First-principles data

1. Ge₃O₄ [No. 135], F_{O}, 8g site at (0.33, 0.83, 0.25): r2SCAN with HSE06 band edges transition level above valence band (+1/-1) 1.99 eV, transition level below conduction band (+1/-1) 1.19 eV
2. Cu₂SiS₃ [No. 36], V_{Cu}: r2SCAN with HSE06 band edges transition level above valence band (0/-1) 0.12 eV, transition level below conduction band (0/-1) 2.27 eV
3. ScLiCs₂Cl₆ [No. 166], O_{Cl}, Wyckoff position 18h (0.16, 0.84, 0.04): r2SCAN+rVV10 with HSE06 band edges transition level above valence band (+1/0) 1.48 eV, transition level below conduction band (+1/0) 3.93 eV, transition level above valence band (0/-1) 1.58 eV, transition level below conduction band (0/-1) 3.83 eV
4. wurtzite-stannite CdCu₂GeS₄ [No. 31], F_{S}, position 2a, x/a = 0, y/b = 0.35, z/c = 0.9: hybrid DFT (HSE06) transition level above valence band (+1/-1) 1.15 eV, transition level below conduction band (+1/-1) 0.53 eV